Simulation summary

r2SCAN predicts that monoclinic ordered Sn0.2Si0.2Ge0.6 [C2/m] has a formation energy per atom of 0.0 eV per atom.
r2SCAN+D3(BJ) predicts that Cu2SbPS8 [C2] has an electron band mass of 0.97 m_0.
HSE06 gives HfNb3CN3 [P3m1] (on the lattice of HfZr3CN3) a density of states within about 0.2 eV of the Fermi energy of 0.269 states/eV per atom.
LDA predicts that GaAl2P2As [I-4m2] (+4.5% uniaxial strain along [110]) has a calculated minimum direct band gap of 1.363 eV.
r2SCAN+SOC predicts that cubic Ir3PtSn8 [Pm-3m] (remark: doubtful) has a density of states within about 0.4 eV of the Fermi energy of 0.356 states/eV per atom.
HSE06 predicts that Cs2KAl3Bi3H3 [R3] has a calculated E_g of 1.2 eV.
HSE06 gives hexagonal Ti4ZnInO2 [P-6m2] (+2.4% biaxial strain parallel to (10-10)) an atomic volume of 14 A^3/atom.
PET-OMat-S+D3(BJ) (machine-learned potential) gives Mg3ZnSn2O8 [P-3m1] (remark: doubtful: the cell is unstable against strain in DFT) an elastic constant C11 of 155.5 GPa, an elastic constant C12 of 85.94 GPa, an elastic constant C13 of 54.39 GPa, an elastic constant C33 of 298.5 GPa and an elastic constant C44 of -31.92 GPa.
rev-vdW-DF2 predicts that tetragonal V5Pt3 [P-4m2] has a calculated E_g of 0.0 eV.
BLYP predicts that tetragonal Pd2NiSn [P4/mmm] has a density of states within about 0.2 eV of the Fermi energy of 0.511 states/eV per atom and a mean magnitude of the group velocity on the Fermi surface of 1.571 10⁵ m/s.
DD-RSH-CAM gives orthorhombic Be2PN3 [Cmc2_1] a calculated E_g of 7.4 eV.
PET-OMAD-S (machine-learned potential) predicts that tetragonal CuAl2SbSe2 [I-4m2] has a formation energy per atom of -0.4 eV per atom.
LDA (VWN) gives trigonal NaLiZrF6 [P312] (remark: doubtful: it includes the strain energy of another functional's geometry) a ΔE_mix vs. P-31m Na2ZrF6 and P-31m Li2ZrF6 of 13.09 meV atom⁻¹.
PBEsol gives orthorhombic Al3Ga2PAs4 [Imm2] (at 2 GPa) a lowest ω_opt(Γ) (< 0 if imaginary) of 64.51 1/cm.
PET-OMAD-S (machine-learned potential) predicts that MgYPdRh [F-43m] has an atomic volume of 18 A^3/atom.
PET-OMat-S (machine-learned potential) predicts that VRe2 [I4/mmm] has a lowest ω_opt(Γ) (< 0 if imaginary) of 132.6 1/cm.
HSE06 gives SrCaF4 [P4/mmm] (1 + 1 superlattice) a calculated E_g of 9.1 eV.
PBEsol gives cubic V6RuCo [Pm-3] an atomic volume of 13 A^3/atom.
AM05 predicts that rhombohedral LuTl2InCl6 [R3] has a hole eff. mass (directional harmonic avg.) of 0.940 m_0.
PBEsol gives tetragonal AuAg2In [I4/mmm] (remark: without LO-TO splitting) a highest optical phonon frequency at Γ of 151 1/cm.
GFN1-xTB (tight binding) gives monoclinic NaCu2Ag3Cl6 [C2] a Debye temperature from elastic constants of 130.8 K.
rMS-RPBEl predicts that orthorhombic Zn2PtO4 [Cmmm] has an electron band mass of 0.28 m_0.
r2SCAN predicts that monoclinic Co4CdInGe4 [C2/m] has a density of states within about 0.4 eV of the Fermi energy of 0.683 states/eV per atom and an ω_max(Γ) of the simulation cell of 319.9 1/cm.
HSE06 predicts that trigonal Ga3AlAsSb3 [P3m1] has a formation energy per atom of -0.3 eV per atom.
MACE-MPA-0 (machine-learned potential) predicts that CdZn4S3Te2 [R3m] (at 1 GPa) has an atomic volume of 25 A^3/atom.
HISS predicts that orthorhombic Sr2Cd3O5 [Immm] (with the lattice vectors of Sr2Zn3O5) (remark: doubtful) has a calculated E_g of 1.4 eV.
optPBE-vdW predicts that rhombohedral Sb4Se3 [R-3m] (+2% [1-100] uniaxial strain) has a lowest ω_opt(Γ) (< 0 if imaginary) of 25.28 1/cm.
LDA predicts that NbMo3 [P4/mmm] has a Debye temperature from elastic constants of 448.5 K.
MACE-MPA-0 (machine-learned potential) predicts that BaMgAu2Zn2 [P-3m1] has a lowest ω_opt(Γ) (< 0 if imaginary) of 47.35 1/cm.
r2SCAN+D4 predicts that cubic ordered Mg0.25Zn0.75S [P-43m] has an atomic volume of 20 A^3/atom.
SevenNet-l3i5 (machine-learned potential) predicts that tetragonal VPd2Ni [P4/mmm] (remark: without LO-TO splitting) has a highest optical phonon frequency at Γ of 234 1/cm.
PBEsol gives tetragonal CsCaAs [P4/nmm] a lowest ω_opt(Γ) (< 0 if imaginary) of 44.69 1/cm, an average high-frequency dielectric constant of 6.299, a mean κ_lat (T = 300 K) of 1.428 W/(m K), a κ_L perpendicular to c at 300 K of 1.808 W/(m K), a lattice thermal conductivity κ_L along c at 300 K of 0.669 W/(m K) and an average κ_L at 300 K (isotopically pure) of 1.444 W/(m K).